| Crystal | Space group | Case | Method | Remark | Result |
|---|---|---|---|---|---|
| cobalt aluminide | #221 | free-standing 1.87 nm thick (111) film, 23-atomic-layer slab, Al termination on both surfaces, 300 K, current ∥ [10$\bar{1}$] | r²SCAN on rescaled PBEsol geometries | not checked against measurements | ballistic conductance per unit width at E − E$_F$ = -0.2 eV 12.0 G₀/nm; ballistic conductance per unit width at E − E$_F$ = -0.1 eV 12.4 G₀/nm; ballistic conductance per unit width at E − E$_F$ = +0.1 eV 10.2 G₀/nm; ballistic conductance per unit width at E − E$_F$ = +0.2 eV 9.70 G₀/nm |
| amorphous InGaZnO4 | - | Zn atom (bonded to 4 O; 3.81 Å from the defect) at an O vacancy holding one H (charge -1; as H on metal; the missing O was bonded to 1 Ga and 2 Zn; nearest metals Ga at 1.8 Å, Zn at 2.1 Å, In at 2.5 Å, Zn at 3.0 Å and Zn at 3.4 Å) | r²SCAN | not checked against measurements; a learned potential made the glass; metals trap two of the electrons, and in HSE06 such forms are almost never as stable as charge +1; includes a lasting rearrangement of the glass; without the cell's charged background, about 0.2 eV higher per unit of positive charge; with the core hole its sign may differ | initial-state Zn 1s core-level binding energy shift relative to the Zn average in the defect-free film -0.16 eV; Zn 1s binding energy shift without final-state effects, relative to the same atom in the absence of the defect -0.69 eV |
| 4-monolayer WSe$_2$ film in the AbA/BcB/CaC/AbA configuration | - | site letters run upward, cations lowercase and anions uppercase, doped between two symmetric gate electrodes, Fermi statistics at 300 K, nuclei fixed | LDA | not checked against measurements | fraction of free carriers localised on layer 3 from the bottom at an electron concentration of 1×10¹³ cm⁻² 0.24; fraction of free carriers localised on layer 4 from the bottom at an electron concentration of 1×10¹³ cm⁻² 0.08; fraction of free carriers localised on layer 1 from the bottom at an electron concentration of 3×10¹³ cm⁻² 0.31; fraction of free carriers localised on layer 2 from the bottom at an electron concentration of 3×10¹³ cm⁻² 0.33; fraction of free carriers localised on layer 3 from the bottom at an electron concentration of 3×10¹³ cm⁻² 0.24; fraction of free carriers localised on layer 4 from the bottom at an electron concentration of 3×10¹³ cm⁻² 0.12 |
| low-cristobalite SiO$_2$ (101) facet terminated by single silanols at 4.9/nm² | - | surface O atom (bonded to H and Si, and to Mo of the adsorbate; donating an H bond to O; 0.1 Å below the adsorbate-free surface's top heavy atom) beside the adsorbed product of the step O-MoCl4* + MeOH → O-MoCl3(OMe)* + HCl (earlier: MoCl5 binds at O-H and loses Cl as HCl), at a coverage of 0.61/nm² | r²SCAN on r²SCAN+rVV10 geometries | the product may have lower forms | Bader charge on O in the ground state -1.46 e; final-state Bader charge of O, including the core-hole charge -0.92 e |
| OH-terminated amorphous HfO$_2$ (6.7 OH nm⁻²) | - | reaction Ru(PhEt)(Et-chd) → Ru(PhEt)* + Et-chd (Ru(PhEt)(Et-chd) = (1-ethyl-1,4-cyclohexadiene)(ethylbenzene)ruthenium), A = 1.19 nm², P = 10 Pa | transition-state theory on HSE06-D3(BJ)//r²SCAN+rVV10 | r2SCAN+rVV10 missed its lab check on sticking probabilities; a higher saddle may lie on the way; a lower path may exist; a structure isn't fully relaxed; crowded by its periodic images; one patch of a glass that a learned potential made; the saddle may be that of another motion; with estimated vibrations | log10(r$_{net}$ / s⁻¹) per site at 150 °C, competing reactions neglected -18.0; log10(r$_{net}$ / s⁻¹) per site at 250 °C, competing reactions neglected -12.5; log10(r$_{net}$ / s⁻¹) per site at 350 °C, competing reactions neglected -10.7; log10(r$_{net}$ / s⁻¹) per site at 450 °C, competing reactions neglected -9.6 |
| La/Ge co-doped ZrO$_2$ (12.5/6.25 cat.%, antipolar o-phase, Pbca) with 3.12% of its O sites vacant for charge balance | - | fully relaxed, single Zr$_{26}$La$_4$Ge$_2$O$_{62}$ SQS | r²SCAN+rVV10 | not checked against measurements; the antipolar phase is strongly distorted | shortest pseudocubic lattice parameter 5.125 Å; second-longest pseudocubic lattice parameter 5.164 Å; maximum pseudocubic lattice parameter 5.274 Å |
| OH-terminated amorphous Al$_2$O$_3$ (7.2 OH nm⁻²) | - | reaction OH* + HCOOH → O2CH* + H2O, A = 1.11 nm², P = 10 Pa | transition-state theory on optB88-vdW//r²SCAN+rVV10 | r2SCAN+rVV10 missed its lab check on sticking probabilities; includes a surface proton's move; one patch of a glass that a learned potential made; other bonds change too; the slab has a lower form; with estimated vibrations | log10(r$_{net}$ / s⁻¹) per site at 150 °C, competing reactions neglected 3.3; log10(r$_{net}$ / s⁻¹) per site at 250 °C, competing reactions neglected 4.0; log10(r$_{net}$ / s⁻¹) per site at 350 °C, competing reactions neglected 3.8; log10(r$_{net}$ / s⁻¹) per site at 450 °C, competing reactions neglected 3.7 |
| a free-standing (11-20) film of 7 cation layers cut from wurtzite (P63mc) AlN | - | bare | one-shot HSE06 on r²SCAN+rVV10 orbitals and geometries | not checked against measurements; the k-mesh can miss a band edge | electron affinity (EA) based on the bulk conduction band edge, averaged over the top and bottom surfaces 1.23 eV |